First-principles data

SrLa2Hg3 (P4/mmm) (+3% shear strain between [100] and [001]) was studied in HSE06 (remark: without LO-TO splitting), where its maximum zone-center phonon frequency (no LO-TO splitting) equals 105 1/cm.

MoWGe4 (Cmmm) was studied in LDA, where its average DOS within approximately ±0.2 eV of the Fermi level equals 0.274 states/eV per atom.

ZnCu5 (P4/mmm) was studied in r2SCAN, where its average DOS within approximately ±0.2 eV of the Fermi level equals 0.286 states/eV per atom, its unscreened plasma energy averaged over polarisation directions equals 8.454 eV, its Drude plasma frequency for light polarized in the basal plane equals 8.506 eV, its Drude plasma energy ħω_p along the c axis equals 8.349 eV, its directionally averaged resistivity–mean free path product equals 7.634 10⁻¹⁶ Ω m² and its in-plane ρλ product equals 7.309 10⁻¹⁶ Ω m².

PtAsTe (Pmn21) was studied in r²SCAN+SOC, where its formation energy from the elements equals -0.34 eV atom⁻¹.